Calculated properties

GaAl6P6Sb [Cm] by MS0 -> calculated widest gap near the Fermi level 0.297 eV, calculated gap between filled and empty levels 0.297 eV
Hf2B3 [Cmcm] by HSEsol -> density of states within about 0.2 eV of the Fermi level 0.182 states/eV per atom
WC-type MoN [P-6m2], Sc substituting for Mo, 5.56% Sc by DFT (r2SCAN) -> density of states within about 0.4 eV of the Fermi level 0.514 states/eV per atom
CdAl2SnO6 [R3], neutral Sn-site vacancy (V_{Sn}), cell size N_atoms = 40 by r²SCAN+D3(BJ) -> net spin moment of the cell 4 μB, largest spin moment on one atom 0.640 μB
VNbW2O10 [P4mm], neutral O-site vacancy (v_{O}) (next to 1 V and 1 W), cell size N_atoms = 28 by DFT (r2SCAN) -> mean outward shift of the defect site's first shell of neighbours 0.744 Å, largest shift of a host atom 1.385 Å
Pt4Ni5 [I4/mmm], (100) surface, 15.6 Å film by hybrid DFT (HSE06) (remark: doubtful: the cells may be in different spin or electronic states, so their differences needn't come from the stated change) -> magnetic moment 0.75 μB per atom
SrSbO3 [R3] by MACE-MPA-0+D3(BJ) (machine-learned potential) -> highest zone-centre vibration of the computed cell 666.4 cm⁻¹
ZrSnS4 [C2/m] by r²SCAN+rVV10 (remark: doubtful: differences from other cells or methods may come from unequal k-meshes, smearings or other settings) -> electron effective mass 0.87 electron masses
Rh5Co7 [P3m1] by hybrid DFT (HSE06) (remark: doubtful: the run may have ended in a false, metastable or unconverged electronic or spin state) -> density of states within about 0.4 eV of the Fermi level 0.452 states/eV per atom, spin polarisation near the Fermi level -23.67 %
ZrTiSnS6, S-site Br (Br_{S}) (site 1 of 2) in a sheet, 1 of 24 replaced by DFT-PBEsol -> substitution energy -0.74 eV
MnAl2 [Fddd], neutral Mn-site vacancy (V_{Mn}), 24-atom cell, Al-rich growth conditions by DFT-PBEsol -> formation energy 0.98 eV
ZrRh3Zn2 [P-3m1] by DFT-PBEsol (remark: without LO-TO splitting) -> highest zone-center phonon 231 cm⁻¹